## NiCoW4 (R-3m, rhombohedral)
EAM (force field) results
remark: doubtful: it relaxed to a cell whose proportions differ from the given one's by over 8%
mean atomic volume: 17 Å³/atom

## SnAuInLi (F-43m, cubic)
DFT-LDA results
computed band gap: 0.0 eV